At the WC level, the (110) surface of nickel monosilicide (NiSi) (Pmmn, No. 59) (8.9 Å film) shows a DOS within ~0.2 eV of E<sub>F</sub> of 0.259 states/eV per atom.
According to PBE+D3(BJ), GaInS<sub>2</sub> (P6<sub>3</sub>mc, No. 186) has a formation energy of -0.63 eV/atom.
At the HSE06@PBE level, the HgCdS<sub>2</sub> (11-20) surface (P3m1, No. 156) (4.2 Å film) shows a theoretical E<sub>g</sub> of 2.78 eV.
According to PET-OMat-S+D3(BJ) (machine-learned potential), a Cu<sub>Zn</sub> center in ZnMgGeO<sub>4</sub> (Imma, No. 74) (1 in 4) has an energy of substitution of 2.18 eV.
At the PBE level, the (0001) surface of 4H-Ag (P63/mmc) (4.8 Å film) shows an average nearest-neighbour interatomic distance of 2.911 angstrom, a slab thickness between the outermost nuclei of 2.374 angstrom and a shortest nearest-neighbor distance of 2.911 angstrom.
According to revPBE, the (100) surface of HfTa2O6 (I4/mmm) (5.3 Å film) has a DOS within ~0.2 eV of E<sub>F</sub> of 0.611 states/eV per atom.
At the TPSS level, Hf substituting for Na in NaFeAs (P4/nmm) (1 in 8) shows a DOS within ~0.4 eV of E<sub>F</sub> of 0.604 states/eV per atom, a total spin magnetic moment of the cell of 0.000 μB and a max. atomic spin moment m<sub>s</sub> of 2.080 μB.
At the revTPSS level, BaSrTiVO6 (Pmmm) (remark: doubtful: it includes the strain energy of another functional's geometry) shows a formation energy of -2.96 eV/atom.
According to HSE03, BST 50/50 (BaSrTi<sub>2</sub>O<sub>6</sub>) (I4mm, No. 107) has a theoretical E<sub>g</sub> of 3.01 eV. When Ba0.5Sr0.5TiO3 (alloy, Pm-3m) is measured, the optical gap is 3.2 eV (film, spin-coated at 8000 rpm on Si, annealed at 850 C, Tauc plot from reflectance).
At the PBE level, Sn<sub>3</sub>GeF<sub>8</sub> (C2, No. 5) shows a formation energy of -2.22 eV/atom.
According to vdW-DF-C09, a neutral v<sub>O</sub> center (site 2 of 2) in ZnMgO<sub>2</sub> (Pmc2<sub>1</sub>, No. 26) (32-atom cell, from the pure elements) (remark: doubtful: it includes the strain energy of another functional's geometry) has an energy of formation of 5.09 eV.
According to PBE, a neutral O vacancy (site 1 of 3) in RuIr3O8 (Cmmm) (24-atom cell) has a DOS within ~0.4 eV of E<sub>F</sub> of 0.494 states/eV per atom.
At the PBEsol level, InGa5As6 (P31m) shows a lowest optical-branch frequency at the BZ center (negative for an imaginary mode) of 50.83 cm^-1.
According to PBEsol, Al<sub>2</sub>Ga<sub>4</sub>SbP<sub>2</sub>N<sub>3</sub> (Pm, No. 6) has a DOS within ~0.4 eV of E<sub>F</sub> of 0.158 states/eV per atom.
According to optB88-vdW, Sr3Si2Sb4 (C2/c) has a theoretical widest band gap in the vicinity of the Fermi level of 0.537 eV and a theoretical energy of the lowest unoccupied state relative to the highest occupied state of 0.537 eV.
According to r2SCAN, Ni<sub>3</sub>Cr (P-6m2, No. 187) (remark: doubtful: it includes the strain energy of another functional's geometry) has a formation energy of 0.16 eV/atom.
According to PBE, Cu<sub>6</sub>CoPt (P4/mmm, No. 123) has a V/N of 12.4 Å³/atom.
According to PBE, the (001) surface of argentic oxide (AgO) (I4<sub>1</sub>/a, No. 88) (9.2 Å film) has a work function φ of 4.82 eV.
At the MACE-MPA-0 (machine-learned potential) level, a neutral v<sub>Be</sub> center (site 2 of 4) in Be<sub>4</sub>CdS<sub>3</sub>Se<sub>2</sub> (Cm, No. 8) (30-atom cell, from the pure elements) shows an energy of formation of 3.39 eV.
At the HSE06@PBE level, AlGaPAs (P3m1, No. 156) shows a theoretical widest band gap in the vicinity of the Fermi level of 1.847 eV and a theoretical energy of the lowest unoccupied state relative to the highest occupied state of 1.847 eV.
According to MS2, a neutral H interstitial in 2H-TaS2 (P63/mmc) (24-atom cell, Ta-rich) (remark: doubtful: it includes the strain energy of another functional's geometry) has an energy of formation of -0.53 eV.
At the GFN1-xTB (tight binding) level, SnSi5C4Ge2 (P3m1) shows a DOS within ~0.4 eV of E<sub>F</sub> of 0.090 states/eV per atom.
According to r2SCAN, the (010) surface of Sc2InGaN4 (P21/m) (6.3 Å film) has an E<sub>vac</sub> − E<sub>CBM</sub> of 3.25 eV.
At the r2SCAN level, the (111) surface of TaRu3 (Pm-3m) (6.7 Å film) shows a DOS within ~0.2 eV of E<sub>F</sub> of 1.100 states/eV per atom.